Calculated properties

formula	system	method	remark	lasting energy change (of the relaxed slab and whatever left it, at rest, over the untouched slab and the free projectile) [eV]
restructured form of amorphous SiO2 with F	one impact of a neutral 25 eV Xe atom, incidence along the surface normal, lateral distance 0.56 Å to the F atom 1.4 Å below the top and 0.92 Å to the Si atom 2.3 Å below the top, slab temperature 0 K	PBEsol on r²SCAN geometries	not checked against measurements; the slab is thin for this impact; one trajectory, not a mean; a learned potential made the glass	3.56